Calculated properties

We ran r2SCAN+rVV10 on a surface N atom (bonded to 3 Ti; accepting an H bond from N; 0.1 Å below the adsorbate-free surface's top heavy atom) beside reacted NH2 (turned into NH3 (with H from the slab, with no bond to the surface)) on (111)-oriented TiN with one NH on every N site of the next growth layer (surface coverage 1.08 nm⁻²) (remark: an idealized termination; other products may be lower) and found that its shortest N–Ti bond length is 1.91 Å, its longest N–Ti bond is 1.93 Å and its H···acceptor distance of the hydrogen bond accepted from N is 2.08 Å.